Calculated properties

Q: What does HSE06 give for V_B^{0} in magnesium boron nitride [No. 123] (56-atom supercell, elemental reference states) (remark: doubtful: it includes the strain energy of another functional's geometry)?
A: The formation energy is 6.22 eV.

Q: What does vdW-DF3-opt2 give for Ga_Rh^{0} (next to 2 Ga, 2 Pt and 8 Rh) in Rh6PtGa [No. 12] (32-atom supercell, elemental reference states) (remark: doubtful: it includes the strain energy of another functional's geometry)?
A: The formation energy is -0.93 eV.

Q: What does HSE06 give for V_Ni^{0} (13-fold site) in PtNi3Si2 [No. 99] (24-atom supercell, elemental reference states) (remark: doubtful: it includes the strain energy of another functional's geometry)?
A: The formation energy is 1.53 eV.

Task: estimate the MS0 result for V_Ca^{0} (13-fold site) in Ca3Mg4Ge4 [No. 12] (33-atom supercell, elemental reference states) (remark: doubtful: it includes the strain energy of another functional's geometry).
Answer: formation energy 1.91 eV

Task: estimate the mBEEF result for V_S^{0} in K2MoO3S [No. 12] (28-atom supercell, elemental reference states) (remark: doubtful: it includes the strain energy of another functional's geometry).
Answer: formation energy 3.28 eV

Task: estimate the r2SCAN result for Sr_i^{0} in Sr2HfIrO6 [No. 12] (30-atom supercell, elemental reference states).
Answer: formation energy 2.23 eV

Task: estimate the r2SCAN result for V_Te^{0} (next to 1 Mg and 3 Zn) in ordered Mg0.2Zn0.8S0.6Te0.4 [No. 8] (30-atom supercell, elemental reference states).
Answer: formation energy 2.88 eV

Q: What does mBEEF give for Mo_Ag^{0} in Mo7Ag [No. 123] (in the molybdenum-rich limit, using a cell of 32 atoms) (remark: doubtful: it includes the strain energy of another functional's geometry)?
A: The formation energy is -0.01 eV.

Task: estimate the TM result for V_Te^{0} (site 2 of 2) in SrAl2Te4 [No. 66] (28-atom supercell, elemental reference states) (remark: doubtful: it includes the strain energy of another functional's geometry).
Answer: formation energy 2.92 eV

Q: What does PET-OMAD-S (machine-learned potential) give for C_i^{0} in Ta4Nb3VC8 [No. 10] (32-atom supercell, elemental reference states)?
A: The formation energy is 3.46 eV.

Task: estimate the SevenNet-l3i5 (machine-learned potential) result for H_i^{0} in SrPtAl6 [No. 123] (32-atom supercell, elemental reference states).
Answer: formation energy 0.19 eV

Q: What does r2SCAN give for V_Sc^{0} (site 1 of 3) in Sc5Sb4Bi [No. 71] (30-atom supercell, elemental reference states)?
A: The formation energy is 3.88 eV.

Q: What does PBEsol give for Sn_S^{0} (next to 4 Ge and 2 Sn) in SnGe2STe2 [No. 6] (24-atom supercell, elemental reference states)?
A: The formation energy is 1.47 eV.

Q: What does r2SCAN+D3(BJ)+SOC give for a neutral Ag-on-Bi antisite in Cs4Ag2PBi [Amm2] (32-atom cell, from the pure elements) (remark: doubtful: it includes the strain energy of another functional's geometry)?
A: The formation energy is 2.69 eV.

Q: What does r2SCAN give for O_i^{0} in NaBaZrNbO6 [No. 216] (30-atom supercell, elemental reference states)?
A: The formation energy is 2.72 eV.

Task: estimate the rev-vdW-DF2 result for a neutral Ar interstitial in demicheleite-(Cl) (BiSCl) [Pnma] (24-atom cell, from the pure elements).
Answer: formation energy 1.82 eV

Task: estimate the HSE06 result for Ca_Au^{0} (next to 10 Au and 2 Ca) in CaAu7 [No. 225] (in the calcium-rich limit, using a cell of 32 atoms) (remark: doubtful: it includes the strain energy of another functional's geometry).
Answer: formation energy -1.13 eV

Task: estimate the HSE06 result for a neutral As vacancy in Rh2Ni2AsP [P4mm] (24-atom cell, from the pure elements) (remark: doubtful: it includes the strain energy of another functional's geometry).
Answer: formation energy 4.41 eV

Task: estimate the HSE06 result for Li_i^{0} in ordered WS0.5Se1.5 [No. 44] (24-atom supercell, elemental reference states) (remark: doubtful: it includes the strain energy of another functional's geometry).
Answer: formation energy 0.03 eV

Task: estimate the HSE06 result for a neutral N vacancy (site 2 of 8) in Zn3In2Ge3N8 [Pm] (32-atom cell, from the pure elements) (remark: doubtful: it includes the strain energy of another functional's geometry).
Answer: formation energy 3.19 eV

Q: What does HSE06 give for a neutral As interstitial in InAl3As3Sb [R3m] (32-atom cell, from the pure elements) (remark: doubtful: it includes the strain energy of another functional's geometry)?
A: The formation energy is 3.19 eV.

Task: estimate the r2SCAN result for Li_Ru^{0} in Li2MgRuO4 [No. 10] (32-atom supercell, elemental reference states).
Answer: formation energy -0.99 eV

Task: estimate the r2SCAN+rVV10 result for Pb_Pd^{0} in lead palladium oxide [No. 74] (32-atom supercell, elemental reference states).
Answer: formation energy 0.46 eV

Task: estimate the mBEEF result for a neutral P vacancy (site 2 of 4) in In2Ga3P4As [Imm2] (30-atom cell, from the pure elements) (remark: doubtful: it includes the strain energy of another functional's geometry).
Answer: formation energy 2.58 eV